Computed values

| compound | space group | experiment | functional | remark | E$_{form}$ [eV per atom] |
|---|---|---|---|---|---|
| Ni2IrPtCu2Al2 | P-4m2 | - | PET-OMat-S (machine-learned potential) | - | -0.39 |
| CaAu4P2 | Cmmm | - | MS-PBEl | doubtful: it includes the strain energy of another functional's geometry | -0.31 |
| Ti$_{2}$PtSiGe | I4/m | - | r2SCAN+SOC | doubtful: it includes the strain energy of another functional's geometry | -0.81 |
| Li$_{3}$AsO$_{4}$ (lithium orthoarsenate) | P$\bar{4}$3n | Li3AsO4 (Pmn21): formation enthalpy = -1702.4 kJ/mol, or -2.2055 eV/atom (298.15 K) | DFT-r2SCAN | - | -2.01 |
| Zr$_{3}$Pt$_{2}$NiGe$_{3}$ | P3m1 | - | DFT (LDA) | doubtful: it includes the strain energy of another functional's geometry | -0.96 |
| Mn2FeCoP4 | I-4 | - | SevenNet-0 (machine-learned potential) | doubtful: it relaxed to a cell whose proportions differ from the given one's by over 8% | -0.05 |
| Al$_{2}$B$_{3}$N$_{3}$P$_{2}$ | R3m | - | rev-vdW-DF2 | - | -0.48 |
| FeRu$_{5}$Si$_{4}$ | P4/mmm | - | PET-OMat-S (machine-learned potential) | not the ground state | -0.49 |